At the RPBE level, a 5-atom Cu cluster on W(110), with half a layer of O in threefold hollows (2×1) (unreacted with the surface) (remark: the same calculation in r2SCAN+rVV10 missed its lab check; a larger cell may hold a lower, longer shape; rests on an intact structure that is metastable against reacting with the surface) shows an energy of the heaped or upright form less the flat-lying form of -0.22 eV.

According to DFT-PBEsol, a 3-atom Mn cluster on bare AlN(10-10) (unreacted with the surface) (remark: the same calculation in r2SCAN+rVV10 missed its lab check; the heaped form may be barely stable, or a saddle; the flat form isn't level) has an energy of the heaped or upright form less the flat-lying form of 0.48 eV.

According to RPBE, a 3-atom Cu cluster on Ru(0001), with a full layer of H in fcc hollows (not reacted with the substrate) (remark: the same calculation in r2SCAN+rVV10 missed its lab check) has an energy of the heaped or upright form less the flat-lying form of 0.37 eV.

According to r²SCAN+rVV10, a 4-atom tungsten nucleus on the clean α-Al2O3(0001) surface (not reacted with the substrate) (remark: this method missed its lab check; the flat form isn't level) has an energy of the heaped or upright form less the flat-lying form of -0.37 eV.

At the HSE06+D3(BJ)//r²SCAN+rVV10 level, Sn_6 on single-layer MoS2 (not reacted with the substrate) (remark: the same calculation in r2SCAN+rVV10 missed its lab check) shows an energy of the heaped or upright form less the flat-lying form of -0.79 eV.

According to HSE06+D3(BJ)//r²SCAN+rVV10, a 4-atom Ir nucleus on low-cristobalite SiO2(101) covered with 4.9 Si-CH3 moieties per nm² (not reacted with the substrate) (remark: the same calculation in r2SCAN+rVV10 missed its lab check; rests on an intact structure that is metastable against reacting with the surface) has an energy of the heaped or upright form less the flat-lying form of -1.40 eV.

At the rev-vdW-DF2 level, Co_3 on single-layer WSe2 (not reacted with the substrate) (remark: the same calculation in r2SCAN+rVV10 missed its lab check; rests on an intact structure that is metastable against reacting with the surface) shows an energy of the heaped or upright form less the flat-lying form of -0.60 eV.

According to rev-vdW-DF2, a 3-atom Sb cluster on Si(111), with one CH3 on each top Si atom (unreacted with the surface) (remark: the same calculation in r2SCAN+rVV10 missed its lab check; may include a change of the surface itself) has an energy of the heaped or upright form less the flat-lying form of 0.08 eV.

At the rev-vdW-DF2 level, a 5-atom Ag cluster on bare monoclinic HfO2(-111) (unreacted with the surface) (remark: the same calculation in r2SCAN+rVV10 missed its lab check; the heaped form may be barely stable, or a saddle) shows an energy of the heaped or upright form less the flat-lying form of 0.18 eV.

According to DFT-PBEsol, 6-atom Pt cluster on the Ag(111) surface (not reacted with the substrate) (remark: the same calculation in r2SCAN+rVV10 missed its lab check) has an energy of the heaped or upright form less the flat-lying form of 1.15 eV.

At the RPBE level, 4-atom Au cluster on the Cu(100) surface (not reacted with the substrate) (remark: the same calculation in r2SCAN+rVV10 missed its lab check; a larger cell may hold a lower, longer shape) shows an energy of the heaped or upright form less the flat-lying form of 0.75 eV.

According to rev-vdW-DF2, Al_6 on single-layer WS2 (not reacted with the substrate) (remark: the same calculation in r2SCAN+rVV10 missed its lab check; a larger cell may hold a lower, longer shape) has an energy of the heaped or upright form less the flat-lying form of -0.63 eV.

According to DFT-PBEsol, a 6-atom Au cluster on TiN(111) capped by 1 ML NH occupying the N sites of the following layer (not reacted with the substrate) (remark: the same calculation in r2SCAN+rVV10 missed its lab check; a larger cell may hold a lower, longer shape; an idealized termination) has an energy of the heaped or upright form less the flat-lying form of -0.07 eV.

At the RPBE level, the NiAl(110)-supported Co_4 cluster (bare support) (not reacted with the substrate) (remark: the same calculation in r2SCAN+rVV10 missed its lab check) shows an energy of the heaped or upright form less the flat-lying form of 0.49 eV.

At the r²SCAN+rVV10 level, Ti_6 cluster on graphene (not reacted with the substrate) (remark: this method missed its lab check) shows an energy of the heaped or upright form less the flat-lying form of -0.93 eV.

According to DFT-PBEsol, Cu_6 on β-Mo2N-structured tetragonal W2N(001), bare surface (not reacted with the substrate) (remark: the same calculation in r2SCAN+rVV10 missed its lab check; the surface is metastable, as it has a lower form; the flat form isn't level) has an energy of the heaped or upright form less the flat-lying form of 2.64 eV.

According to r²SCAN+rVV10, a 4-atom Sb cluster on bare GaN(10-10) (unreacted with the surface) (remark: this method missed its lab check) has an energy of the heaped or upright form less the flat-lying form of 0.90 eV.

At the rev-vdW-DF2 level, Ag_3 on unpassivated Ge(100) p(2×2) (buckled-dimer reconstruction) (not reacted with the substrate) (remark: the same calculation in r2SCAN+rVV10 missed its lab check; may include a change of the surface itself; an atom lies within the surface) shows an energy of the heaped or upright form less the flat-lying form of 0.81 eV.

According to rev-vdW-DF2, the MgO(100)-supported Ru_6 cluster (bare support) (not reacted with the substrate) (remark: the same calculation in r2SCAN+rVV10 missed its lab check; the flat form isn't level) has an energy of the heaped or upright form less the flat-lying form of -2.20 eV.

At the r²SCAN+rVV10 level, 6-atom Ag cluster on the Ta(110) surface (not reacted with the substrate) (remark: this method missed its lab check) shows an energy of the heaped or upright form less the flat-lying form of 1.06 eV.

According to r²SCAN+rVV10, a 6-atom Ru cluster on Pt(111) (unreacted with the surface) (remark: this method missed its lab check; the program warned about an electronic state; its magnetic state differs between methods) has an energy of the heaped or upright form less the flat-lying form of 0.51 eV.